We ran DFT (r2SCAN) on Zn on Hf's site near the interface of amorphous HfO2 on amorphous InGa3Zn2O8 (2.5 Å into the amorphous HfO2 from interface 2, at a site bonded to 6 O) (remark: one site in one model; a metastable level in HSE06; the glass itself may hold the carrier; not converged with the cell's size; the same calculation in HSE06 missed its lab check) and found that its transition level above valence band of amorphous InGa3Zn2O8 (-1/-2) is 0.41 eV. When interstitial In near the interface of amorphous Al2O3 on amorphous InGa3Zn2O8 (2.8 Å into the amorphous InGa3Zn2O8 from interface 1, bonded to 6 O at charge +3, bonded to 1 Ga + 3 O at charge +1) is calculated with DFT (r2SCAN) (remark: one site in one model; a metastable level in HSE06; the glass itself may hold the carrier; the same calculation in HSE06 missed its lab check), the transition level above valence band of amorphous InGa3Zn2O8 (+2/+1) is 1.70 eV.